First-principles data

We ran r2SCAN molecular dynamics on a recoil event initiated on the phosphorus sublattice of gallium monophosphide (GaP) (F4̄3m, no. 216) (single 17.2 eV recoil along [0.17 -1 0.01] in a 144-atom cell at 0 K, 4-fold Ga coordination, launched 48° from the vector to a bonded neighbour, initial line of flight passing 1.6 Å from the Ga atom 4.2 Å ahead) and found that its number of Ga lattice sites left unoccupied is 0.00, its number of P lattice sites left unoccupied is 1, its number of surviving interstitials, off-site atoms and antisites is 2, its number of replacement atoms (excluding antisites) is 0.00 and its final displacement of the primary knock-on atom is 6.0 Å.